| Crystal | Symmetry | Functional | Basal-plane ρe-ph at 300 K [micro-ohm cm] | Phonon-limited resistivity along the c axis at 300 K [micro-ohm cm] | Total EPC strength λ | Average distance an electron travels between collisions at 300 K [nm] |
|---|---|---|---|---|---|---|
| CaMgAu₂Si | I-4m2 | r²SCAN | 28.52 | 31.72 | 0.698 | 4.478 |